TaV3C2 (Imma)
functional: r²SCAN
5d orbital population per Ta atom (occupied states): 3.9
centroid of the occupied Ta 5d PDOS (E_F = 0): -3.21 eV
3d orbital population per V atom (occupied states): 3.9
centroid of the occupied V 3d PDOS (E_F = 0): -2.39 eV
2p orbital population per C atom (occupied states): 3.4
centroid of the occupied C 2p PDOS (E_F = 0): -4.68 eV